Q: What does HSE06 + SOC give for the junction between Si1−xGex (x = 0.28125) and Si0.40625Ge0.53125Sn0.0625, strained to Si0.625Ge0.375 (001)?
A: The CBM of the second layer relative to the first layer is 0.176 eV, the VBM of the first layer relative to the second layer is -0.441 eV, the theoretical energy gap of the first layer is 0.959 eV and the theoretical energy gap of the second layer is 0.694 eV.

Q: What does HSE06 + SOC give for GaAs0.0625Sb0.9375/In0.1875Al0.8125As0.75Sb0.25 on AlAs0.375Sb0.625(001)?
A: The CBM of the second layer relative to the first layer is 0.103 eV, the VBM of the first layer relative to the second layer is 0.781 eV, the theoretical energy gap of the first layer is 0.638 eV and the theoretical energy gap of the second layer is 1.52 eV.

Q: What does HSE06 + SOC give for the junction between Si1−xGex (x = 0.875) and Si1−xGex (x = 0.375), strained to Si0.375Ge0.625 (001)?
A: The CBM of the second layer relative to the first layer is -0.399 eV, the VBM of the first layer relative to the second layer is 0.414 eV, the theoretical energy gap of the first layer is 0.834 eV and the theoretical energy gap of the second layer is 0.849 eV.

Q: What does a dielectric-dependent hybrid + SOC give for the junction between β-Ga2O3 and β-AlxIn1−xGaO3 (x = 0.75), strained to β-Ga2O3 (001)?
A: The CBM of the second layer relative to the first layer is 0.443 eV, the theoretical energy gap of the first layer is 5.04 eV and the theoretical energy gap of the second layer is 5.50 eV.

Q: What does HSE06 + SOC give for the junction between AlxGa1−xN (x = 0.6875) and AlN, strained to AlN (10−10)?
A: The CBM of the second layer relative to the first layer is 0.481 eV, the theoretical energy gap of the first layer is 4.86 eV and the theoretical energy gap of the second layer is 5.64 eV.

Task: estimate the HSE06 + SOC result for the junction between InxGa1−xAs (x = 0.875) and GaAs1−xSbx (x = 0.3125), strained to In0.375Al0.625As (001).
Answer: CBM of the second layer relative to the first layer 0.531 eV, VBM of the first layer relative to the second layer -0.148 eV, theoretical energy gap of the first layer 0.376 eV and theoretical energy gap of the second layer 0.758 eV

Task: estimate the a dielectric-dependent hybrid + SOC result for β-Ga2O3/β-Al0.25Ga1.75O3 on β-Al0.25Ga1.75O3(−201).
Answer: CBM of the second layer relative to the first layer 0.192 eV, theoretical energy gap of the first layer 5.12 eV and theoretical energy gap of the second layer 5.31 eV

Task: estimate the a dielectric-dependent hybrid + SOC result for the junction between NaTaxSb1−xO3 (x = 0.25) and AgNbO3, strained to GdScO3 (001) (remark: this method failed a lab check: barrier for electrons).
Answer: CBM of the second layer relative to the first layer -0.338 eV

Q: What does HSE06 + SOC give for the junction between In0.125Ga0.875As0.125Sb0.875 and In0.3125Al0.625Ga0.0625Sb, strained to GaSb (001)?
A: The CBM of the second layer relative to the first layer is 0.647 eV, the VBM of the first layer relative to the second layer is 0.145 eV, the theoretical energy gap of the first layer is 0.404 eV and the theoretical energy gap of the second layer is 1.20 eV.

Q: What does HSE06 + SOC give for the junction between ZnxCd1−xSe (x = 0.125) and ZnxCd1−xSe (x = 0.3125), strained to Zn0.25Cd0.75Se (001)?
A: The CBM of the second layer relative to the first layer is 0.109 eV, the VBM of the first layer relative to the second layer is 0.0102 eV, the theoretical energy gap of the first layer is 1.44 eV and the theoretical energy gap of the second layer is 1.56 eV.

Task: estimate the HSE06 + SOC result for In0.5Ga0.5As/In0.4375Al0.5625As0.875Sb0.125 on InP(001).
Answer: CBM of the second layer relative to the first layer 0.568 eV, VBM of the first layer relative to the second layer 0.108 eV, theoretical energy gap of the first layer 0.652 eV and theoretical energy gap of the second layer 1.33 eV

Q: What does HSE06 + SOC give for GaAs0.25Sb0.75/AlAs on In0.275Al0.725As(001)?
A: The CBM of the second layer relative to the first layer is -0.173 eV, the VBM of the first layer relative to the second layer is 1.28 eV, the theoretical energy gap of the first layer is 0.696 eV and the theoretical energy gap of the second layer is 1.81 eV.

Q: What does HSE06 + SOC give for the junction between GaSb and In0.6875Al0.3125As0.75Sb0.25, strained to In0.75Al0.25As (110)?
A: The CBM of the second layer relative to the first layer is -0.459 eV, the VBM of the first layer relative to the second layer is 0.574 eV, the theoretical energy gap of the first layer is 0.589 eV and the theoretical energy gap of the second layer is 0.704 eV.

Q: What does HSE06 + SOC give for the junction between Hg0.625Zn0.375S0.8125Te0.1875 and ZnxCd1−xSe (x = 0.8125), strained to Zn0.0625Cd0.9375S (001)?
A: The CBM of the second layer relative to the first layer is 0.925 eV, the VBM of the first layer relative to the second layer is 0.160 eV, the theoretical energy gap of the first layer is 0.883 eV and the theoretical energy gap of the second layer is 1.97 eV.

Q: What does HSE06 + SOC give for the junction between GaAs and AlP, strained to AlP (001)?
A: The CBM of the second layer relative to the first layer is -0.550 eV, the VBM of the first layer relative to the second layer is 1.33 eV, the theoretical energy gap of the first layer is 1.47 eV and the theoretical energy gap of the second layer is 2.25 eV.

Task: estimate the HSE06 + SOC result for the junction between ZnO and CdxZn1−xO (x = 0.1875), strained to ZnO (0001).
Answer: CBM of the second layer relative to the first layer -0.462 eV, theoretical energy gap of the first layer 2.47 eV and theoretical energy gap of the second layer 1.91 eV